DFT results

DFT-r2SCAN predicts that substitutional nitrogen adjacent to substitutional tin in germanium (at the measured lattice, charge +1) has an average Bader charge of 3 Ge atoms 2.7 Å from the defect center of 0.37 e, an average Bader charge of 3 Ge atoms 3.3 Å from the defect center of -0.10 e, an average Bader charge of 5 Ge atoms 4.0 Å from the defect center of -0.01 e and an average Bader charge of 3 Ge atoms 4.8 Å from the defect center of -0.01 e.